Compound	Case	Functional	Remark	Bond length N-H [Å]	Bond length N-C [Å]	Bond length N-Mo [Å]	Height above the adsorbate-free surface's top heavy atom [Å]
Ru(0001), with a full layer of H in fcc hollows	N atom (in C8H25MoN4; bonded to H, 2 C and Mo) of reacted Mo(NMe2)4 (turned into C8H25MoN4 (with H from the slab, on Ru)), coverage 0.99 per nm²	r²SCAN+rVV10	other products may be lower	1.03	1.47	2.44	3.3